Calculated properties

AtBaI (space group P4/nmm, No. 129) was studied in r²SCAN+rVV10, where its volume equals 44.5 Å³/atom.